Compound; Case; Method; d(B–O_ligand) [angstrom]; Minimum boron–oxygen bond length to an OH ligand [angstrom]; Longest B–OH bond [angstrom]
B(O2)(OH)3²⁻ (aq); "tetrahedral, singlet, ligand bound by 1 O; ligand, in any protonation state: peroxide"; B3LYP-D4/C-PCM with no outer waters; 1.483; 1.467; 1.489